Calculated properties

compound  space group  case  functional  result  experiment
ordered Pd3Ga0.5Al0.5  No. 123  -  r2SCAN  theoretical energy gap 0.00 eV  -
Sc2SeS2  Fddd  -  r2SCAN  theoretical density 3.46 g/cm3; E_compound − E_competing phases 1 meV/atom; cohesive energy Ec 5.42 eV/atom  -
Fe4Zn9  I-43m  -  r2SCAN  site magnetic moment (max.) 2.94 Bohr magnetons; spontaneous magnetization 0.69 T; absolute spin polarisation at the Fermi level 9 %; energy of the lowest non-ferromagnetic order relative to the ferromagnetic state 7 meV per magnetic atom  -
Sr4SbI5  C2/m  -  r2SCAN+rVV10  theoretical density 4.24 g/cm3; E_compound − E_competing phases 8 meV/atom; cohesive energy Ec 3.59 eV/atom  -
ordered BaHf0.5Ti0.5O3  No. 225  -  r2SCAN  theoretical density 7.29 g/cm3; E_compound − E_competing phases 5 meV/atom; cohesive energy Ec 6.74 eV/atom  -
CrZr2O6  No. 2  -  r2SCAN+U  shear modulus G 109 GPa; Young's modulus 281 GPa  -
Ca3MgSe4  No. 123  -  r2SCAN+rVV10  E_form -2.09 eV/atom  -
Y2Co15Al2  No. 166  -  r2SCAN  theoretical energy gap 0.00 eV  -
In4Se3  Pnnm  -  phonons at Γ and the response to a field (r2SCAN+rVV10)  static dielectric constant εs (AMSET input) 27.3; effective PO phonon energy ħω_PO 15 meV  -
In2Si2O7  C2/m  -  r2SCAN+rVV10  theoretical density 5.04 g/cm3; E_compound − E_competing phases -27 meV/atom; cohesive energy Ec 5.70 eV/atom  density = 5112 kg/m³
AgCuAl2Se4  No. 82  -  r2SCAN  bulk modulus 65 GPa  -
MnFe3Al4  No. 123  double counting: fixed, bands: r2scan, kelvin: 600  r2SCAN+DMFT at 600 K with a fixed double counting, paramagnetic, with an assumed rate for phonons  ρ (paramagnetic, DMFT, T = 600 K) 51 μΩ cm; Seebeck coefficient S of the paramagnetic phase at T = 600 K from DMFT 5 μV/K  -
(111) Tm2CdPb3 surface  No. 65  -  r2SCAN  specific surface energy 0.77 J m⁻²  -
BeSnSb2  No. 122  -  a fit to the RPA's screening (on r2SCAN's bands)  screening parameter 1.16 Å⁻¹  -
Na3Lu(PO4)2  No. 58  -  r2SCAN0  theoretical energy gap 7.92 eV  -
Hf5Si3N  No. 193  -  r2SCAN  average volume per atom 16.2 Å³/atom  -